Calculated properties

Calculations on trigonal ZnBe2BaB2O6F2 [P-3] with HSE yield a computed widest gap near the Fermi level of 7.143 eV and a computed gap between filled and empty levels of 7.143 eV.
With HSE06+D3(BJ), we obtain for orthorhombic NiHfSb [Pmma] (remark: doubtful: the average over energy may be far from the value at the Fermi level itself, and can even change the other way) a density of states within about 0.4 eV of the Fermi level of 0.441 states/eV per atom.
With TASK, we obtain for a (100)-oriented monoclinic Al9Nb2Ta surface [C2/m] (12.8 Å thick) a work function of 3.94 eV.
With HSE, we obtain for a (11-20)-oriented rhombohedral Mo4C3 surface [R3m] (7.5 Å thick) (remark: doubtful: it includes the strain energy of another functional's geometry) a surface energy of 2.77 J/m2.
With HLE17, we obtain for tetragonal CuFeHf2 [P4/mmm] a net magnetic moment of 0.10 μB/atom.
Calculations on the (010) surface of KCl2 [C2/m] (6.5 Å film) with HSE12 yield a computed band gap of 4.39 eV.
Calculations on a (100)-oriented orthorhombic AgAu2 surface [Cmcm] (4.1 Å thick) with r2SCAN+D3(BJ) (remark: doubtful) yield a density of states within about 0.2 eV of the Fermi level of 0.273 states/eV per atom.
With GGA-PBEsol, we obtain for a (010)-oriented monoclinic Nb2Ti2CN3 surface [C2/m] (7.6 Å thick) a surface energy of 3.01 J/m2.
Calculations on the (001) surface of Ti3Zn2O [P4132] (10.1 Å film) with WC yield a density of states within about 0.2 eV of the Fermi level of 0.898 states/eV per atom.
With PET-OMat-S (machine-learned potential), we obtain for tetragonal NiIrCaP2 [I-4m2] a formation energy of -0.78 eV/atom.
Calculations on BaZnInGa2 [Imm2] with GGA-PBEsol yield an elastic Debye temperature of 251.3 K.
With GGA-PBEsol, we obtain for the point defect Ni_Ir in monoclinic AuIrTi [C2/m] (1 out of 12) a density of states within about 0.4 eV of the Fermi level of 0.633 states/eV per atom.
Calculations on the (311) surface of Pu3Ga [Pm-3m] (5.4 Å film) with GGA-PBEsol (remark: not the ground state) yield a density of states within about 0.2 eV of the Fermi level of 4.180 states/eV per atom, a spin polarisation near the Fermi level of 80.05 % and a largest spin moment on one atom of 5.268 μB.
With PBE0-1/3, we obtain for zinc-blende InAs [F-43m] a computed widest gap near the Fermi level of 1.555 eV and a computed gap between filled and empty levels of 1.555 eV. When it is measured, the band gap is 0.36 eV (zincblende, 300 K, direct).
Calculations on a (100)-oriented orthorhombic PtTa5 surface [Cmmm] (10.0 Å thick) with r²SCAN yield a mean distance to the nearest neighbour of 2.694 Å, a distance between the film's outermost nuclei of 8.227 Å and a shortest distance between two atoms of 2.562 Å.
With GGA-PBEsol, we obtain for the point defect Al_Ge in tetragonal Ni5GeSi [P4/mmm] (1 out of 4) a substitution energy of -0.41 eV.
Calculations on the point defect Vac_As⁰ (4-fold site) in tetragonal ZnNi4Y2As3 [P-4m2] (30-atom cell, μ_i = μ_i(pure element)) with HSE (remark: doubtful: it includes the strain energy of another functional's geometry) yield a formation energy of 3.34 eV.
Calculations on Cu5PdIn2SnSb [Pm] with MACE-MPA-0 (machine-learned potential) yield a bulk modulus of 76 GPa.
Calculations on rhombohedral AlCo2Fe2 [R-3m] with GGA-PBEsol yield a density of states within about 0.2 eV of the Fermi level of 0.567 states/eV per atom, a spin polarisation near the Fermi level of -21.28 % and a largest spin moment on one atom of 2.410 μB.
Calculations on a (010)-oriented α-osmium tetraphosphide surface [P2_1/c] (4.7 Å thick) with HISS yield a computed band gap of 1.12 eV. In experiments on bulk OsP4 (r, CdP4 type, P21/c), the band gap is 0.4 eV (powder, 300 to 500 K, thermal gap, twice the resistivity activation energy, resistivity vs temperature).
With r2SCAN+D3(BJ)-ATM, we obtain for the point defect Vac_C⁰ (site 2 of 3) in monoclinic Sc8C5 [C2/m] (26 atoms/cell) a density of states within about 0.4 eV of the Fermi level of 0.662 states/eV per atom.
With PBEsol0, we obtain for stannite copper cadmium germanium selenide (remark: doubtful) a computed widest gap near the Fermi level of 1.325 eV. In experiments on it, the band gap is 1.29 eV (stannite, 300 K, indirect).
With HSE, we obtain for a (11-20)-oriented rhombohedral SnAu2Sb surface [R3m] (10.3 Å thick) a work function of 4.43 eV.
With GGA-PBEsol, we obtain for Co5Ni3 [Cmmm] a net magnetic moment of 1.27 μB/atom.
Calculations on the (0001) surface of Zr3NO [R-3] (15.6 Å film) with r²SCAN yield a mean distance to the nearest neighbour of 2.200 Å, a distance between the film's outermost nuclei of 14.89 Å and a shortest distance between two atoms of 2.078 Å.
With r2SCAN+SOC, we obtain for the (001) surface of K2Pd3Te4 [Fmmm] (13.5 Å film) a computed band gap of 0.68 eV.
Calculations on a (010)-oriented orthorhombic SnSiGe2 surface [Pmc2_1] (d_slab = 21.3 Å, hydrogen termination) with vdW-DF2 (remark: doubtful: it includes the strain energy of another functional's geometry) yield a surface energy relative to the bulk and H2 molecules of 0.384 J/m².
Calculations on tetragonal FeMn2Si [I4/mmm] with PBEsol+DMFT yield a largest lasting moment of a d shell in the paramagnet of 2.948 μB and a largest instantaneous moment of a d shell of 3.244 μB.
With EV93, we obtain for a (110)-oriented orthorhombic Sc4O surface [Cmce] (11.2 Å thick) a work function of 2.60 eV.
Calculations on a (110)-oriented tetragonal AlAg4 surface [I4/m] (13.5 Å thick) with WC yield a density of states within about 0.2 eV of the Fermi level of 0.323 states/eV per atom.
Calculations on monoclinic SnKFBr2 [P2_1/m] with PET-MAD-S 1.6+D3(BJ) (machine-learned potential) (remark: without LO-TO splitting) yield a highest zone-center phonon frequency of 431 cm-1.
With DFT-LDA, we obtain for tetragonal ZnSc2 [I4/mmm] a density of states within about 0.2 eV of the Fermi level of 1.427 states/eV per atom and a mean Fermi velocity of 1.797 10⁵ m/s.